Calculated properties

- rhombohedral HgZn4S4Te [R3m, No. 160]: PET-MAD-S 1.6+D3(BJ) (machine-learned potential) Voigt–Reuss–Hill shear modulus 25.67 GPa, VRH Young's modulus 68.16 GPa, elastic modulus C11 100.2 GPa, elastic modulus C12 49.96 GPa, elastic modulus C13 41.87 GPa, elastic modulus C33 126.8 GPa
- cubic ScZrRh2 [Fm-3m, No. 225]: PET-OMAD-S (machine-learned potential) Voigt–Reuss–Hill shear modulus 31.49 GPa, VRH Young's modulus 88.49 GPa, elastic modulus C11 173.8 GPa, elastic modulus C12 146.5 GPa, elastic modulus C44 54.59 GPa, VRH Poisson's ratio 0.405
- tetragonal BaYTe2F [P4/mmm, No. 123]: PET-MAD-S 1.6+D3(BJ) (machine-learned potential) Voigt–Reuss–Hill shear modulus 30.09 GPa, VRH Young's modulus 75.49 GPa, elastic modulus C11 112.8 GPa, elastic modulus C12 25.32 GPa, elastic modulus C13 9.72 GPa, elastic modulus C33 147.3 GPa
- orthorhombic Be2Zn2STe3 [Pmm2, No. 25]: PET-MAD-S 1.6 (machine-learned potential) Voigt–Reuss–Hill shear modulus 34.43 GPa, VRH Young's modulus 86.03 GPa, VRH Poisson's ratio 0.249, polycrystalline longitudinal elastic wave velocity vl 4.520 km s⁻¹, polycrystalline transverse sound velocity 2.612 km s⁻¹, Debye temperature from elastic wave velocities 302.8 K
- monoclinic Li5InO4 [P2/m, No. 10]: PBEsol Voigt–Reuss–Hill shear modulus 59.66 GPa, VRH Young's modulus 149.5 GPa, VRH Poisson's ratio 0.253, polycrystalline longitudinal elastic wave velocity vl 6.827 km s⁻¹, polycrystalline transverse sound velocity 3.926 km s⁻¹
- trigonal BaPtWO6 [P312, No. 149]: PET-OMat-S (machine-learned potential) Voigt–Reuss–Hill shear modulus 33.21 GPa, VRH Young's modulus 88.41 GPa, elastic modulus C11 161.9 GPa, elastic modulus C12 83.79 GPa, elastic modulus C13 56.51 GPa, elastic modulus C33 101.5 GPa
- Ir3Zn [P-6m2]: MACE-MPA-0 (machine-learned potential) Voigt–Reuss–Hill shear modulus 109.9 GPa, VRH Young's modulus 293.1 GPa, elastic modulus C11 488.6 GPa, elastic modulus C12 208.7 GPa, elastic modulus C13 200.4 GPa, elastic modulus C33 446.5 GPa
- tetragonal ordered Sn0.25Ge0.75Te2 [P-4, No. 81]: PET-MAD-S 1.6 (machine-learned potential) (remark: doubtful: it relaxed to a cell whose proportions differ from the given one's by over 8%) Voigt–Reuss–Hill shear modulus 10.09 GPa, VRH Young's modulus 24.79 GPa, elastic modulus C11 25.65 GPa, elastic modulus C12 2.17 GPa, elastic modulus C13 16.38 GPa, elastic modulus C33 31.83 GPa
- AgCu2PTe4 [I-42m]: PBEsol Voigt–Reuss–Hill shear modulus 20.48 GPa, VRH Young's modulus 55.03 GPa, elastic modulus C11 77.73 GPa, elastic modulus C12 52.13 GPa, elastic modulus C13 49.99 GPa, elastic modulus C33 69.88 GPa
- TlCu3SeS [C2/m]: PBEsol Voigt–Reuss–Hill shear modulus 16.69 GPa, VRH Young's modulus 44.70 GPa, maximum phonon frequency at Γ (simulation cell) 325.6 cm^-1, VRH Poisson's ratio 0.339, polycrystalline longitudinal elastic wave velocity vl 2.974 km s⁻¹, polycrystalline transverse sound velocity 1.468 km s⁻¹
- SrCuYSe3 [P21/m]: PBEsol Voigt–Reuss–Hill shear modulus 29.13 GPa, VRH Young's modulus 73.55 GPa, VRH Poisson's ratio 0.262, polycrystalline longitudinal elastic wave velocity vl 4.092 km s⁻¹, polycrystalline transverse sound velocity 2.322 km s⁻¹
- tetragonal CaLaSe2 [P4/mmm, No. 123]: MACE-MPA-0 (machine-learned potential) Voigt–Reuss–Hill shear modulus 33.98 GPa, VRH Young's modulus 84.62 GPa, elastic modulus C11 98.52 GPa, elastic modulus C12 52.73 GPa, elastic modulus C13 17.35 GPa, elastic modulus C33 126.5 GPa
- monoclinic copper scandium oxide (CuScO2) [C2/m, No. 12]: PBEsol Voigt–Reuss–Hill shear modulus 46.18 GPa, VRH Young's modulus 125.5 GPa, elastic modulus C11 217.1 GPa, elastic modulus C12 72.34 GPa, elastic modulus C13 108.8 GPa, elastic modulus C33 392.4 GPa
- cubic Pb3As4 [P-43m, No. 215]: PET-OMat-S (machine-learned potential) Voigt–Reuss–Hill shear modulus 18.48 GPa, VRH Young's modulus 44.11 GPa, elastic modulus C11 41.79 GPa, elastic modulus C12 15.12 GPa, elastic modulus C44 22.99 GPa, VRH Poisson's ratio 0.194
- tetragonal BaSr2CaO4 [P4/mmm, No. 123]: rigid-ion Morse (force field) Voigt–Reuss–Hill shear modulus 39.93 GPa, VRH Young's modulus 101.5 GPa, maximum phonon frequency at Γ (simulation cell) 479.2 cm^-1, VRH Poisson's ratio 0.271, polycrystalline longitudinal elastic wave velocity vl 5.031 km s⁻¹, polycrystalline transverse sound velocity 2.822 km s⁻¹
- cubic titanium disulfide [Fd-3m, No. 227]: r²SCAN Voigt–Reuss–Hill shear modulus 34.22 GPa, VRH Young's modulus 84.83 GPa, elastic modulus C11 87.07 GPa, elastic modulus C12 37.87 GPa, elastic modulus C44 42.69 GPa, VRH Poisson's ratio 0.239
- rhombohedral Ag2CaSrCl6 [R3, No. 146]: MACE-MPA-0 (machine-learned potential) Voigt–Reuss–Hill shear modulus 6.80 GPa, VRH Young's modulus 19.01 GPa, elastic modulus C11 42.58 GPa, elastic modulus C12 26.31 GPa, elastic modulus C13 25.73 GPa, elastic modulus C33 38.68 GPa
- MgLi2SnSe4 [I-4]: PET-OMAD-S (machine-learned potential) Voigt–Reuss–Hill shear modulus 12.03 GPa, VRH Young's modulus 31.99 GPa, elastic modulus C11 40.34 GPa, elastic modulus C12 24.11 GPa, elastic modulus C13 27.80 GPa, elastic modulus C33 43.20 GPa
- cubic LiBeZrAu [F-43m, No. 216]: PBEsol Voigt–Reuss–Hill shear modulus 47.87 GPa, VRH Young's modulus 126.7 GPa, elastic modulus C11 155.6 GPa, elastic modulus C12 101.8 GPa, elastic modulus C44 70.41 GPa
- orthorhombic In4AlAs2P3 [Imm2, No. 44]: PET-OMAD-S (machine-learned potential) Voigt–Reuss–Hill shear modulus 30.05 GPa, VRH Young's modulus 77.69 GPa, VRH Poisson's ratio 0.292, hardness (Vickers, empirical estimate) 4.538 GPa, polycrystalline longitudinal elastic wave velocity vl 4.636 km s⁻¹, polycrystalline transverse sound velocity 2.510 km s⁻¹
- trigonal ZnIn2GeO6 [P-3m1, No. 164]: rVV10 Voigt–Reuss–Hill shear modulus 12.32 GPa, VRH Young's modulus 35.26 GPa, elastic modulus C11 148.0 GPa, elastic modulus C12 105.5 GPa, elastic modulus C13 59.92 GPa, elastic modulus C33 82.77 GPa
- tetragonal Sn8PbSi [I-4, No. 82]: PET-OMAD-S (machine-learned potential) Voigt–Reuss–Hill shear modulus 17.69 GPa, VRH Young's modulus 46.44 GPa, elastic modulus C11 61.02 GPa, elastic modulus C12 29.20 GPa, elastic modulus C13 33.23 GPa, elastic modulus C33 57.81 GPa
- CaTaN2 [R-3m]: PET-OMat-S (machine-learned potential) Voigt–Reuss–Hill shear modulus 137.3 GPa, VRH Young's modulus 331.4 GPa, elastic modulus C11 383.1 GPa, elastic modulus C12 94.32 GPa, elastic modulus C13 99.97 GPa, elastic modulus C33 344.2 GPa
- monoclinic BaMgSn2Te4 [P2/m, No. 10]: PET-OMAD-S (machine-learned potential) Voigt–Reuss–Hill shear modulus 20.11 GPa, VRH Young's modulus 51.11 GPa, VRH Poisson's ratio 0.271, polycrystalline longitudinal elastic wave velocity vl 3.341 km s⁻¹, polycrystalline transverse sound velocity 1.874 km s⁻¹, Debye temperature from elastic wave velocities 193.7 K